DFT results

Crystal; Space group; Case; Theory; Remark; Result; experiment
monoclinic SnCdAg2Te3S; Cm; -; DFT (r2SCAN); -; total magnetic moment per atom 0.00 μB/atom; -
alpha-Fe2O3; R-3c; -; r2SCAN+U; -; density ρ 5.23 g/cm³; density = 5.24 g/cm³ (α, mineral)
tetragonal Al2SiTe(110); I-42d; -; DFT (r2SCAN); -; E_vac − E_VBM 5.14 eV; -
half-Heusler SnPdZr; -; -; r2SCAN+rVV10; -; "density ρ 8.26 g/cm³; decomposition energy ΔE_d (compound minus competing phases) -143 meV atom⁻¹; atomization energy per atom 5.50 eV per atom"; density = 8.32 g/cm³ (AgAsMg type, powder, X-ray density)
monoclinic Ni(NH3)2C2O4; C2/c; -; r2SCAN+rVV10; -; "rigidity modulus 7 GPa; Young's modulus (Y) 21 GPa"; -
trigonal TiCrBr6; P-31c; -; derived from the RPA on the spins' coupling (on r2SCAN+U's orbitals); too small to rank the orders; E_FM − E_AFM for the lowest antiparallel configuration (RPA) 2.7 meV per magnetic atom; -
KPrSiS4; P21; -; DFT (r2SCAN); -; V/N 26.0 A^3/atom; -
HfWO4; Cmmm; -; hybrid DFT (HSE06); -; calculated min. direct gap 1.22 eV; -
NiOsO4; Cmmm; -; r2SCAN+U; -; calculated E_g 0.41 eV; -
monoclinic Ag2Mn2FeP3O12; C2; -; r2SCAN+U; -; "density ρ 4.81 g/cm³; decomposition energy ΔE_d (compound minus competing phases) -9 meV atom⁻¹"; -
trigonal V3K3O8; P-3m1; -; PBEsol+DMFT at 600 K, paramagnetic; -; "maximum DMFT instantaneous local moment √⟨m_z²⟩ 2.14 μB; maximum single-axis long-lived local moment of the paramagnetic phase from DMFT 1.90 μB; paramagnetic DFT+DMFT gap 1.14 eV"; -
monoclinic Sc2Se2O10Te; P2_1/c; -; hybrid DFT (HSE06); -; calculated min. direct gap 5.48 eV; -
cubic SiAs4S8; F-43m; -; r2SCAN+rVV10, without spin-orbit coupling, averaged at 300 K, over all directions; -; ⟨m_h*⟩ 0.64 m0; -
trigonal GaCu2Sc3(10-10); P-3m1; -; DFT (r2SCAN); -; surface energy γ 1.54 J/m2; -
tetragonal CaLi2SiS4; I-42m; -; hybrid DFT (HSE06); -; calculated min. direct gap 3.71 eV; -
tetragonal CuSc2Si2; P4/mbm; -; DFT (r2SCAN); -; "rigidity modulus 76 GPa; Young's modulus (Y) 184 GPa"; -
trigonal AlAgS2; P3m1; -; DFT (r2SCAN); -; first-step mass loss due to S release 8.1 %; -
Ba4Hf3O10; I4/mmm; -; a learned potential, at 300 K with vibrations, on a structure that the potential relaxed and DFT didn't; -; V(300 K) from an ML potential including phonons 15.44 A^3/atom; -
tetragonal SnCdGeAsP; I4_1md; -; r2SCAN+rVV10; -; enthalpy of formation -0.05 eV per atom; -
monoclinic CoC5H5O4NS·3H2O(10-1); P2_1; -; r2SCAN+rVV10; perhaps lowered by a distortion; surface energy γ 0.30 J/m2; -
Nd2PdAu2; C2/m; -; DFT (r2SCAN); 4f moments left out; total magnetic moment per atom 0.00 μB/atom; -
rhombohedral Co2Mn3; R-3m; -; DFT (r2SCAN); -; enthalpy of formation -0.13 eV per atom; -
tetragonal Ga2Co5Fe; P4/mmm; -; DFT (r2SCAN); -; total magnetic moment per atom 1.35 μB/atom; -
tetragonal SnGa4Sb2Te; I-4; -; hybrid DFT (HSE06); -; enthalpy of formation -0.22 eV per atom; -
tetragonal AuLaTe2; P-42_1m; ISPIN = 1; DFT (r2SCAN); -; V/N 32.5 A^3/atom; -
monoclinic BiBa3O6; P2_1/c; -; r2SCAN+rVV10; -; V/N 18.1 A^3/atom; -
Bi2MnTe4; R-3m; (0001) surface; r2SCAN+rVV10; -; E_vac − E_VBM 5.04 eV; -
orthorhombic PdMn2B; Cmcm; -; DFT (PBEsol); -; enthalpy of formation -0.14 eV per atom; -
tetragonal Ga3Ta5; I4/mcm; -; r2SCAN+DMFT at 600 K with a fixed double counting, paramagnetic; -; "gap in the paramagnetic DMFT spectral function 0.0 eV; DMFT mass renormalization 1.06; DMFT Sommerfeld coefficient C_el/T per formula unit 11.0 mJ/(mol K²); maximum DMFT instantaneous local moment √⟨m_z²⟩ 1.67 μB; maximum single-axis long-lived local moment of the paramagnetic phase from DMFT 0.07 μB"; -
cubic MnN; F-43m; -; DFT (r2SCAN); -; "rigidity modulus 38 GPa; Young's modulus (Y) 107 GPa"; -
Ti3O4; I4/mmm; -; DFT (r2SCAN); -; "rigidity modulus 119 GPa; Young's modulus (Y) 306 GPa"; -
rhombohedral RuBa3O6; R-3; -; DFT (r2SCAN); -; total magnetic moment per atom 0.20 μB/atom; -